First-principles data

| Formula | Symmetry | Functional | Result |
|---|---|---|---|
| Ba3Pd4Bi4 | Pmmm | r²SCAN+rVV10 | absorption of a small sphere in water (400 to 700 nm) 18 μm²/μm³; absorption of a small sphere in water (700 to 1350 nm) 8.1 μm²/μm³ |
| triclinic CsTl2NpI8 | P-1 | r²SCAN+U | volume 44.9 Å³ per atom |